Calculated properties

* initially bare amorphous HfO2, with O replaced by 2 F at 7.5 per nm², recoil ejection of HfF from the surface, whole HfF group kicked along the outward surface normal, 6 Hf–F bonds to the surface, group's Hf atom 1.82 Å below the topmost atom, 1.19 nm² cell, 0 K: r²SCAN (remark: not checked against measurements; a learned potential made the glass) frozen-atom removal energy (to take neutral HfF far away with every atom frozen) 22.72 eV
* initially bare Si(111), with adatoms and rest atoms (2×2), then modified (added H: 15.6 per nm²), recoil ejection of SiH3 from the surface, kick along the outward normal to the group SiH3 as a whole, which has 1 Si-Si bond to the surface and whose Si lies 0.73 Å below the highest atom, 1.54 nm² cell at 0 K: PBEsol on r2SCAN geometries (remark: the same calculation in r2SCAN missed its lab check on differences between elements' cohesive energies) frozen-atom removal energy (to take neutral SiH3 far away with every atom frozen) 3.17 eV